Simulation summary

Ir was studied in r²SCAN, where its D(E) averaged from about 0.2 eV below to about 0.2 eV above E_F equals 0.893 states/eV per atom, its average Fermi velocity equals 8.037 10⁵ m/s and its melting temperature equals 2332 K. Experiment gives it a melting point of 2720 K (IPTS-68 scale).

Mn2FeNi in P2/m, #10 (ε_biax = -1.6% in the (001) plane) was studied in PBE (remark: doubtful), where its D(E) averaged from about 0.2 eV below to about 0.2 eV above E_F equals 1.016 states/eV per atom, its average Fermi velocity equals 2.706 10⁵ m/s, its spin polarization P close to the Fermi level equals 23.49 %, its largest on-site spin moment equals 1.997 μ_B, its E(ε) − E(0) equals 7.744 meV/atom and its avg. in-plane stress (+ = tension) equals -7.067 GPa.

LaRh2As2 in P4/nmm, #129 (ε_biax = +1.5% in the (001) plane) was studied in LAK, where its D(E) averaged from about 0.2 eV below to about 0.2 eV above E_F equals 0.691 states/eV per atom.

Within r²SCAN, Ti2CuAl in P4/mmm, #123 (+1.8% shear deformation between [001] and [110]) is found to have a D(E) averaged from about 0.2 eV below to about 0.2 eV above E_F of 0.934 states/eV per atom, an E(ε) − E(0) of 1.587 meV/atom and a shear stress of 1.819 GPa.